S diffusion along the Σ5(210)[001] STGB in fcc Rh
functional: GGA-PBEsol
remark: the same calculation in r2SCAN missed its lab check
segregation energy relative to the most stable site in bulk Rh (negative = favourable): -1.81 eV